crystal	symmetry	system	theory	remark	result	experiment
ZnMg3O4	#221	under biaxial strain of -3% in the (001) plane, other dimensions fixed	PBE	doubtful	harmonic mean of the directional hole effective masses 0.884 m_0	-
cubic gallium phosphide	-	at a pressure of 0.5 GPa	vdW-DF2	-	harmonic mean of the directional hole effective masses 0.211 m_0	GaP (cubic, F-43m) at ambient pressure: hole mass = 0.6 m_e
rock-salt BaS	Fm-3m	-0.75% biaxial strain in the (111) plane	PBEsol	-	harmonic mean of the directional hole effective masses 0.542 m_0; arithmetic mean of the Voigt and Reuss shear moduli 26.35 GPa; Young's modulus (Voigt–Reuss–Hill average) 66.89 GPa; strain energy 0.898 meV per atom; average in-plane stress (tensile positive) -0.548 GPa	-
calcite CaCO3	R-3c	-1.5% uniaxial strain along [0001]	PBEsol	-	harmonic mean of the directional hole effective masses 2.461 m_0; strain energy 0.592 meV per atom; tension-positive uniaxial stress -0.798 GPa	-
zincblende cadmium telluride	-	(001)-plane biaxial strain: -1.2%	r2SCAN	-	harmonic mean of the directional hole effective masses 0.207 m_0; strain energy 1.334 meV per atom; average in-plane stress (tensile positive) -0.502 GPa	unstrained CdTe (zincblende, F-43m): hole mass = 0.66 m_e
LiBGeS4	#82	-	LDA	-	harmonic mean of the directional hole effective masses 1.234 m_0	-
Al2PSb	#115	-	PBE+D3	-	harmonic mean of the directional hole effective masses 0.236 m_0	-
BeZnS2	P3m1	+1% uniaxial strain along [0001]	WC	-	harmonic mean of the directional hole effective masses 0.536 m_0; strain energy 0.782 meV per atom; tension-positive uniaxial stress 1.687 GPa	-
rock-salt KCl	Fm-3m	at 4 GPa	LDA	-	harmonic mean of the directional hole effective masses 1.152 m_0	-
AlGa2As3	#119	-	RPBE+D3	-	harmonic mean of the directional hole effective masses 0.146 m_0	-
ZrOS	P213	-	LDA	-	harmonic mean of the directional hole effective masses 0.616 m_0	-
NaCl-type sodium iodide	-	at a pressure of 2 GPa	PBE	-	harmonic mean of the directional hole effective masses 0.723 m_0; arithmetic mean of the Voigt and Reuss shear moduli 11.12 GPa; Young's modulus (Voigt–Reuss–Hill average) 28.91 GPa; elastic tensor component C11 49.94 GPa; elastic tensor component C12 11.16 GPa	NaI (Fm-3m) at ambient pressure: shear modulus = 8.4 GPa, Young's modulus = 22 GPa, C11 = 29.3 GPa (single crystal); NaI (NaCl type, Fm-3m) at ambient pressure: C12 = 8.9 GPa (single crystal, 298 K)
Na3As-type sodium antimonide	-	(0001)-plane biaxial strain: -1%	r2SCAN	-	harmonic mean of the directional hole effective masses 0.361 m_0; strain energy 1.150 meV per atom; average in-plane stress (tensile positive) -0.623 GPa	-
rorisite (CaFCl)	-	(001)-plane biaxial strain: -1.5%	PBEsol	doubtful	harmonic mean of the directional hole effective masses 6.625 m_0	-
antifluorite sodium selenide	#225	at a pressure of 2 GPa	mBJ	doubtful	harmonic mean of the directional hole effective masses 1.504 m_0	-
Cd4Te3S	#8	-	PBEsol	-	harmonic mean of the directional hole effective masses 0.147 m_0; arithmetic mean of the Voigt and Reuss shear moduli 14.06 GPa; Young's modulus (Voigt–Reuss–Hill average) 38.18 GPa; maximum phonon frequency at Γ (simulation cell) 247.0 1/cm; alloy formation enthalpy from the P63mc parent compounds CdS and CdTe 29.85 meV per atom; Poisson's ratio (Hill) 0.357	-
NaInO2	R-3m	-	SCAN	doubtful	harmonic mean of the directional hole effective masses 1.480 m_0	-
zincblende SiGe	#216	-	GFN1-xTB (tight binding)	-	harmonic mean of the directional hole effective masses 0.209 m_0	-
Ga2InN3	P3m1	-	PBEsol	-	harmonic mean of the directional hole effective masses 0.211 m_0; arithmetic mean of the Voigt and Reuss shear moduli 79.11 GPa; Young's modulus (Voigt–Reuss–Hill average) 204.6 GPa; elastic tensor component C11 287.8 GPa; elastic tensor component C12 104.6 GPa	-
CsSrCl3	Pm-3m	on the lattice of CsCdCl3	PBEsol	doubtful	harmonic mean of the directional hole effective masses 0.766 m_0	-
2H-SnS2	P-3m1	+1.5% biaxial strain in the (0001) plane, other dimensions held	LDA	-	harmonic mean of the directional hole effective masses 0.414 m_0; strain energy 5.031 meV per atom; average in-plane stress (tensile positive) 2.405 GPa	-
BN (boron nitride)	#187	-	GFN1-xTB (tight binding)	doubtful	harmonic mean of the directional hole effective masses 1.854 m_0	-
CaC2	I4/mmm	at 15 GPa	PBE	doubtful	harmonic mean of the directional hole effective masses 2.068 m_0	-
YGaN2	P-4m2	+0.75% biaxial strain in the (110) plane	PW91	-	harmonic mean of the directional hole effective masses 1.510 m_0; strain energy 0.578 meV per atom; average in-plane stress (tensile positive) 0.778 GPa	-